First-principles data

According to SevenNet-0 (machine-learned potential), a neutral Si vacancy (site 2 of 2) in Ge3Si (space group P3m1) (32-atom cell, Si-rich) has a defect formation energy of 1.32 eV.

According to PBE, a neutral C self-interstitial (C(i)) in NbMo2CN2 (space group P-6m2, No. 187) (vs. pure elements, 24 atoms/cell) (remark: doubtful: it includes the strain energy of another functional's geometry) has a defect formation energy of 6.20 eV.

According to PBEsol, the neutral H interstitial (H(i)) in wurtzite AlP (space group P6_3mc, No. 186) (36-atom cell, P-rich growth conditions) (remark: doubtful) has a defect formation energy of 1.99 eV.

At the PET-OMat-S (machine-learned potential) level, the neutral H interstitial (H(i)) in SnSi5C6 (space group P3m1, No. 156) (vs. pure elements, 48 atoms/cell) shows a defect formation energy of 1.07 eV.

At the PBEsol level, a neutral Ga self-interstitial (Ga(i)) in InGaO3 (space group R-3, No. 148) (vs. pure elements, 40 atoms/cell) shows a defect formation energy of 4.52 eV.

At the AM05 level, a neutral Zr vacancy (8-fold site) in Zr3GeO8 (space group I-42m) (24-atom cell, from the pure elements) (remark: doubtful: it includes the strain energy of another functional's geometry) shows a defect formation energy of 16.82 eV.

At the LDA level, neutral Ru on the P site (Ru(P)) in EuRu4P12 (space group Im-3, No. 204) (vs. pure elements, 34 atoms/cell) shows a defect formation energy of 3.31 eV.

At the PET-MAD-S 1.6 (machine-learned potential) level, a neutral W vacancy defect (Vac(W)) in WMo2Si6 (space group C222, No. 21) (vs. pure elements, 36 atoms/cell) shows a defect formation energy of 2.36 eV.

According to PBEsol, a neutral Pt vacancy defect (Vac(Pt)) in NiPtF6 (space group R-3, No. 148) (vs. pure elements, 32 atoms/cell) (remark: doubtful) has a defect formation energy of 4.78 eV.

According to PET-MAD-S 1.6 (machine-learned potential), a neutral N vacancy defect (Vac(N)) (next to 1 Al, 3 Sc and 2 Y) in YSc2AlN4 (space group P2/m, No. 10) (vs. pure elements, 32 atoms/cell) has a defect formation energy of 4.08 eV.

According to LAK, a neutral As vacancy defect (Vac(As)) (site 1 of 4) in Ga5BAs6 (space group Pmm2, No. 25) (vs. pure elements, 24 atoms/cell) (remark: doubtful: it includes the strain energy of another functional's geometry) has a defect formation energy of 3.69 eV.

At the PET-OMAD-S (machine-learned potential) level, a neutral Ta-on-W antisite in Ta7W (space group Im-3m) (32-atom cell, Ta-rich) shows a defect formation energy of -0.12 eV.

According to PBEsol, a neutral Co vacancy in Co2ZrSi2 (space group I4/mmm) (25-atom cell, from the pure elements) has a defect formation energy of 1.59 eV.

At the PW91 level, a neutral Se vacancy defect (Vac(Se)) (site 3 of 3) in a sheet of WSSe (vs. pure elements, 27 atoms/cell) (remark: doubtful: it includes the strain energy of another functional's geometry) shows a defect formation energy of 2.44 eV.

At the PBE level, a neutral Si-on-Ge antisite (site 1 of 2) in Ge2SnSiO8 (space group P1) (36-atom cell, from the pure elements) (remark: doubtful: it includes the strain energy of another functional's geometry) shows a defect formation energy of -3.76 eV.

At the PBEsol level, a neutral Mg vacancy defect (Vac(Mg)) in ordered Mg0.5Cd0.5Ag (space group Fm-3m, No. 225) (vs. pure elements, 32 atoms/cell) shows a defect formation energy of 1.67 eV.